compound; space group; method; average atomic basin volume of scandium from Bader analysis [Å3]; average atomic basin volume of magnesium from Bader analysis [Å3]; average atomic basin volume of silver from Bader analysis [Å3]; average atomic basin volume of cadmium from Bader analysis [Å3]; average atomic basin volume of thallium from Bader analysis [Å3]
Sc2Mg2Ag2CdTl; P-4m2; r2SCAN meta-GGA; 12.5; 6.6; 29.2; 31.0; 33.8